Calculated properties

| crystal | space group | method | result |
|---|---|---|---|
| Fe4Pd5 | I4/mmm | r²SCAN | magnetic moment 1.60 Bohr magnetons per atom |
| CaMg(SO4)2 | P-3m1 | r²SCAN | mh* (ab plane) 1.9 m0; hole eff. mass (c direction) 38 m0 |
| tetragonal CaNi2SiAs | I4mm | r²SCAN | abs. cross section per particle volume (small sphere in water, 400–700 nm) 19 μm²/μm³; abs. cross section per particle volume (small sphere in water, 700–1350 nm) 9.3 μm²/μm³ |
| LaAuSe2 | Pbcm | r²SCAN+rVV10 | nearest-neighbour Au–Se distance 2.50 Å; nearest-neighbour La–Se distance 3.03 Å |